Task: estimate the r2SCAN result for Si1 Y1 Zn1 (No. 194).
Answer: interband ε$_{2}$ at 0.5 eV 37, interband ε$_{2}$ at 0.75 eV 20, interband ε$_{2}$ at 1 eV 11, interband ε$_{2}$ at 1.25 eV 9.1, interband ε$_{2}$ at 1.5 eV 14 and interband ε$_{2}$ at 2 eV 19

Task: estimate the r2SCAN result for Al1 Fe1 Pt1 Ru1 (No. 216).
Answer: interband ε$_{2}$ at 3 eV 18 and interband ε$_{2}$ at 5 eV 7.6

Task: estimate the r2SCAN result for Bi3 Hf5 Zn1 (No. 193).
Answer: interband ε$_{2}$ at 3 eV 15 and interband ε$_{2}$ at 5 eV 13

Q: What does r2SCAN give for NpRu2Si2 (I4/mmm)?
A: The interband ε$_{2}$ at 0.5 eV is 64, the interband ε$_{2}$ at 0.75 eV is 36, the interband ε$_{2}$ at 1 eV is 21, the interband ε$_{2}$ at 1.25 eV is 17, the interband ε$_{2}$ at 1.5 eV is 16 and the interband ε$_{2}$ at 2 eV is 18.

Task: estimate the r2SCAN result for Sr3Au2Zn4 (C2/m).
Answer: interband ε$_{2}$ at 0.5 eV 67, interband ε$_{2}$ at 0.75 eV 29, interband ε$_{2}$ at 1 eV 14, interband ε$_{2}$ at 1.25 eV 12, interband ε$_{2}$ at 1.5 eV 16 and interband ε$_{2}$ at 2 eV 9.8

Task: estimate the r2SCAN result for Ti4SnP2S (P-6m2).
Answer: interband ε$_{2}$ at 3 eV 12 and interband ε$_{2}$ at 5 eV 9.0

Q: What does r2SCAN give for Ni2 P1 Sr1 (No. 166)?
A: The interband ε$_{2}$ at 0.5 eV is 13, the interband ε$_{2}$ at 0.75 eV is 9.1, the interband ε$_{2}$ at 1 eV is 8.4, the interband ε$_{2}$ at 1.25 eV is 8.1, the interband ε$_{2}$ at 1.5 eV is 10 and the interband ε$_{2}$ at 2 eV is 9.8.

Task: estimate the r2SCAN result for Ba1 Hg4 (No. 139).
Answer: interband ε$_{2}$ at 3 eV 10 and interband ε$_{2}$ at 5 eV 2.4